Crystal; Symmetry; System; Functional; Remark; Substitution energy E_sub [eV]
tetragonal Nb2Ru2Au; P4/mbm, no. 127; Ni dopant on an Au site (NiAu), 1 out of 6; DFT-PBEsol; -; 0.87
hexagonal MoN; P63/mmc, no. 194; La dopant on a Mo site (LaMo) (site 1 of 2), 1 out of 16; TM; doubtful: it includes the strain energy of another functional's geometry; 0.87
orthorhombic La5Sn3O; Fmmm, no. 69; F dopant on an O site (FO), 1 out of 4; SevenNet-l3i5 (machine-learned potential); -; 0.50
cubic MoAl12; Im-3, no. 204; Be dopant on an Al site (BeAl), 1 out of 48; SCAN+rVV10; doubtful: it includes the strain energy of another functional's geometry; 0.81
trigonal AuAgIn; P3m1, no. 156; Pb dopant on an In site (PbIn) (site 4 of 4), 1 out of 16; hybrid DFT (HSE06); doubtful: it includes the strain energy of another functional's geometry; 0.56
orthorhombic NbW3S6Se2; Imm2, no. 44; Mo dopant on a W site (MoW) (next to 6 S), 1 out of 6; rVV10; -; -0.22
TaSi2; P3212; Sc substituting for Ta, 1 in 9; SCAN+rVV10; doubtful: it includes the strain energy of another functional's geometry; 0.08
tetragonal Fe4Al3Si; P4/mmm, no. 123; Pb dopant on an Al site (PbAl) (14-fold site), 1 out of 12; DFT (r2SCAN); doubtful: it includes the strain energy of another functional's geometry; 3.62